Simulation summary

## vacant O site near the interface of amorphous Al2O3 on bixbyite-phase In2O3(001), 0.1 Å into the bixbyite In2O3 from interface 2, at a site bonded to 1 Al + 2 In
HISS results
remark: one site in one model; one charge is only metastable; the same calculation in HSE06 missed its lab check
thermodynamic charge transition level ε(+2/+1) above the valence-band maximum of bixbyite In2O3: 3.65 eV